WC predicts that Ac1 Br2 I1 in Cmcm (uniaxial strain ε = +2% along [010]) has a calculated smallest direct gap of 2.868 eV. HSE06 hybrid DFT gives ordered ZnS0.75Se0.25 in Pmn21 a calculated smallest direct gap of 3.266 eV. HSE06 hybrid DFT gives ordered In0.25Al0.75N in R3m a calculated smallest direct gap of 2.457 eV. B3PW91 predicts that lanthanum yttriate in R-3 has a calculated smallest direct gap of 6.232 eV. revTPSS gives SnB2TiSe6 in R-3 a calculated smallest direct gap of 0.449 eV. RS-DDH gives strontium orthogermanate in P21/m a calculated smallest direct gap of 6.739 eV. MS1 gives Ca1 O5 Sn2 in C2/c a calculated smallest direct gap of 1.907 eV. optB88-vdW predicts that Lu2 S2 Se1 in Immm has a calculated smallest direct gap of 2.260 eV.